Crystal & Space group & Case & Method & Remark & Result \\
\hline
beta-Si$_{3}$N$_{4}$ & - & rhodium interstitial defect, charge -2, spin 1/2, about C3h symmetry, nucleus: Rh with 3 Si at 2.45 to 2.47 Å and 3 N at 2.55 to 2.58 Å, part of the defect and with the most spin & PBEsol on HSE06 geometries & this charge is never the stable one & N↑ − N↓ in the atom's Voronoi cell 0.288 electrons \\
gaseous As(tBu) & - & name: (tert-butyl)arsenic & binary-encounter-Bethe (BEB) theory on G0W0 levels//ωB97X-D3(BJ) & not checked against measurements & Maxwellian EII rate coefficient at kT_e = 2 eV 6.9e-16 m³/s; Maxwellian EII rate coefficient at kT_e = 3 eV 4.6e-15 m³/s; Maxwellian EII rate coefficient at kT_e = 5 eV 2.6e-14 m³/s; Maxwellian EII rate coefficient at kT_e = 10 eV 1.2e-13 m³/s \\
the reaction AlH3* → AlH2* + H* on Al/Cu-terminated θ-CuAl2(101) & - & - & r²SCAN+rVV10//rev-vdW-DF2 & the same calculation in rev-vdW-DF2 missed its lab check & activation energy from the adsorbed reactant 0.14 eV; saddle-point energy with respect to the gaseous reactant -1.68 eV \\
H diffusion toward the bulk at the Si-terminated TaSi$_{2}$(10-12) surface & - & 1.0 H atoms/nm², from its most stable site up to 2.15 Å deep to that 2.15 to 4.3 Å deep & BEEF-vdW on rescaled rev-vdW-DF2 geometries & not checked against measurements; not the effective barrier, as the route passes a lower minimum that would trap the atom & saddle-point energy relative to the initial site, ZPE not included 0.53 eV \\
cubic Y$_{2}$O$_{3}$ & No. 206 & zinc dopant on an yttrium site, on the Y site with 6 O neighbours at a mean 2.28 Å, net spin 1 μB at charge 0 and 0 μB at charge -1 & HSE06 & the same atoms are lower as another defect; such values missed their lab check & emission linewidth at 0 K for electron capture by the 0 charge state 0.55 eV \\
hexagonal La2O3 & P-3m1 & Ni on La's site, charge -2, spin 1/2, about C1 symmetry & r²SCAN on HSE06 geometries & - & combined contribution of all lanthanum atoms to the net spin magnetisation -0.02 electrons; combined contribution of all nickel atoms to the net spin magnetisation 0.94 electrons; combined contribution of all oxygen atoms to the net spin magnetisation 0.08 electrons \\
monoclinic HfO2 & P21/c & La on Hf's site next to Si on Hf's site, charge -1, atom: O with 3 Hf at 2.02 to 2.14 Å, 3.2 Å from the defect & r2SCAN & - & ground-state Bader charge of O -1.29 e; defect-induced change in the Bader charge on oxygen 0.06 e \\
Si$_{0.5}$Ge$_{0.5}$(100) in which the dimer Si carries OH and the dimer Ge carries H, alternating sides along the row & - & band of the antisymmetric Hf-Cl stretch of Cl bonded to Hf (mixed with the motion of the slab's own bonds; 2 modes per cell) at the reacting site after the step O-H* + HfCl4 → O-HfCl3* + HCl, 1.2 nm² cell & PBEsol & one random arrangement of the alloy; the product may have lower forms & average length of the bonds undergoing the stretching vibration 2.314 Å \\